Crystal; Space group; System; Method; Remark; Result
zinc-blende GaAs; F-43m; S on As's site next to Sn on Ga's site, charge 0, atom: Sn with 3 As at 2.68 to 2.69 Å and 1 S at 3.13 Å, part of the defect; DFT (r2SCAN); -; ground-state partial charge on tin from Bader analysis 0.62 e
cubic copper; No. 225; (111) cleavage with Sn replacing Cu atoms at the fracture plane, tin sheet concentration 6.03/nm², equivalent to 1 in every 3 primitive planar cells, neutral supercell, split at an interlayer distance of 2.06 Å and then relaxed, Sn on the exposed face; DFT (r2SCAN); -; "q_Bader(Sn) 0.28 e; nearest Sn–Cu separation 2.613 Å; vertical position of Sn with respect to the outermost host atom (positive outward) 0.67 Å"
orthorhombic molybdenum mononitride; No. 62; Sn_i migration, lattice constants b < c < a; DFT (r2SCAN); -; "Bader atomic charge of tin in the transition-state configuration 0.73 e; μ(Sn) at the transition state 0 Bohr magnetons; V_rel (saddle point) 31.8 Å3; shortest Sn-N interatomic distance at the saddle point 1.96 Å; shortest Sn-Mo interatomic distance at the saddle point 2.38 Å"
an extra Sn atom in amorphous silicon oxycarbide with 9% C and no H; -; charge +2, mean over cells' lowest sites; DFT (r2SCAN); the glass is a bond-switching model; "QTAIM charge of Sn 1.47 e; total spin moment of the cell 0.0 Bohr magnetons"
Ni2Al3; P-3m1; Sn on Ni's site; DFT (r2SCAN); -; "q_Bader(Sn) -1.49 e; Sn magnetic moment 0 Bohr magnetons; Ω_rel 16.9 Å3; nearest Sn–Al separation 2.57 Å; nearest Sn–Ni separation 2.69 Å"
SnO2(110) (rutile), hydroxylated, with 4.7 terminal OH/nm² and 4.7 bridging OH/nm²; -; "Sn atom (in C2H8NOSn; bonded to O and N, and to 3 O of the surface) of the adsorbed product of the step (O)2Sn(NMe2)2* + H2O → (O)2Sn(NMe2)(OH)* + HNMe2 (earlier: Sn(NMe2)4 binds at O-H and loses NMe2 as HNMe2, then the grafted group loses NMe2 as HNMe2 to another O-H), θ = 0.78 nm⁻²"; r2SCAN on r2SCAN+rVV10 geometries; "one NMe2 had taken a further hydrogen beforehand, which the equation doesn't show; the product may have lower forms"; "initial-state Bader charge of Sn (no core hole) 2.38 e; atoms-in-molecules (AIM) charge on Sn with the core vacancy present and its charge counted 2.64 e; Bader electrons gained by the adsorbate upon core-hole creation (overestimates the charge transfer) 0.45"
hexagonal vanadium nitride; No. 187; Sn diffusing by the vacancy mechanism, on the V sublattice, in a pair with one V vacancy; DFT (r2SCAN); a structure wasn't relaxed in its final electronic state; "Bader atomic charge of tin in the transition-state configuration 1.92 e; μ(Sn) at the transition state 0.03 Bohr magnetons; V_rel (saddle point) 8.8 Å3; shortest Sn-N interatomic distance at the saddle point 2.15 Å; shortest Sn-V interatomic distance at the saddle point 2.69 Å"